Calculated properties

* Zr2TaS6, neutral S monovacancy (VS) (next to 2 Ta and 1 Zr) in a sheet, 27-atom cell, chemical potentials of the pure elements: rev-vdW-DF2 (remark: doubtful: it includes the strain energy of another functional's geometry) E_form 2.78 eV
* Mn8Co4SiGe3 (space group P-43m): PET-OMat-S (machine-learned potential) polycrystalline transverse sound velocity 3.414 km/s, elastic-constant Debye temperature T_D 501.0 K